{"formula": "NbVPt8", "sg": "Cmmm", "xc": "HSE06 hybrid DFT", "formation energy [eV per atom]": -0.42}
{"formula": "AgCdCuGeS₃Se", "sg": "P1, No. 1", "xc": "PET-OMAD-S+D3(BJ) (machine-learned potential)", "formation energy [eV per atom]": -0.38}